transition state of the gas-phase ligand exchange RhCp(CO)2 + Al(CH3)3 → Rh(CH3)(CO)2 + Al(CH3)2Cp, singlet pathway
functional: ωB97X-D3(BJ)
Al-C distance (forming bond): 2.50 Å
Al-C Mayer bond order (forming bond): 0.27

gaseous AlMe2(NEt2), name: (diethylamido)dimethylaluminium
functional: ωB97X-D3(BJ)
Al-C distance (center to ligand): 1.955 Å
Al-N distance: 1.780 Å
C-Al-C angle: 124 degrees
C-Al-N angle: 118 degrees

the product complex of the gas-phase ligand exchange InCp + AlCl3 → InCl + AlCpCl2, singlet
functional: ωB97X-D3(BJ)
Al-C distance (bond that the reaction forms): 2.23 Å
Al-C Mayer bond order (bond that the reaction forms): 2.18

gaseous AlMe(NiPr2)⁻, singlet, anion of: (diisopropylamido)(methyl)aluminium
functional: ωB97X-D3(BJ)
Al-C distance (center to ligand): 2.060 Å
Al-N distance: 1.885 Å
C-Al-N angle: 107 degrees